First-principles data

1. cubic diindium trioxide, vacancy–fluorine complex (V<sub>In</sub>–F<sub>O</sub>), charge -1, spin 1/2, on the In site with 6 O at a mean 2.19 Å, about C1 symmetry, nucleus: In with 6 O at 2.05 to 2.28 Å, 2.28 Å from the atom with the most spin: PBEsol on HSE06 geometries (remark: this charge is never the stable one; the isotropic part lacks core polarization) indium-115 isotropic HFC constant -70.4 MHz, ¹¹⁵In dipolar hyperfine coupling T (A∥ = A<sub>iso</sub> + 2T) -1.96 MHz
2. monoclinic indium gallium zinc oxide (#10), vacancy–gallium complex (V<sub>Zn</sub>–Ga<sub>Zn</sub>), Ga and Zn ordered in rows, charge 0, spin 1/2, about Cs symmetry, nucleus: In with 6 O at 2.14 to 2.22 Å, 3.98 Å from the atom with the most spin: r²SCAN on HSE06 geometries (remark: this charge is never the stable one; the isotropic part lacks core polarization) indium-115 isotropic HFC constant -16.4 MHz, ¹¹⁵In dipolar hyperfine coupling T (A∥ = A<sub>iso</sub> + 2T) -0.18 MHz